La10Ge3As3 (space group P31m), neutral lanthanum vacancy (next to 3 As, 3 Ge and 8 La), 48 atoms per supercell by PBEsol -> N(E) within ~0.4 eV of EF 0.991 states/eV per atom
YMoN3(110) surface (space group Pmc21), film thickness 12.1 Å by HSE06 -> surface energy γ 1.33 J m⁻²
mitrofanovite Pt3Te4(11-20) surface (space group R-3m), film thickness 6.0 Å by r2SCAN -> vacuum work function 4.79 eV
Mg2GeSiO6 (space group P21/c) by HSE06 -> calculated largest energy gap near the Fermi level 6.173 eV, calculated energy separation between the highest filled and lowest empty states 6.173 eV
Ga2Se5 (space group C2/m), two-dimensional (2D) nanosheet, 2-layer by rev-vdW-DF2 -> IP 5.45 eV
Fe2Co (space group P-6m2), copper replacing cobalt, site fraction 1/18 by r2SCAN -> unit-cell edge length a 2.493 Å, lattice parameter c 12.95 Å, average bond length at the dopant site (12 nearest neighbors) 2.509 Å, per-atom volume change ΔV/V0 17.53 %
Al2Te3 (space group Cc), (010) surface, 19.0 Å film by LAK -> EA 3.75 eV
SnGeTe3 (space group Ima2), copper replacing tin, site fraction 1/6 by PBEsol -> N(E) within ~0.4 eV of EF 0.347 states/eV per atom